compound  space group  case  method  remark  solution enthalpy at the solid solubility limit [eV]  relaxation volume ΔV_rel [Å³ per solute atom]
rocksalt vanadium nitride  Fm-3m  dilute Hf_V center  r2SCAN  -  0.39  7.5
CCr2V  Cmcm  isolated Al solute atom  r2SCAN  it replaces V  0.16  1.1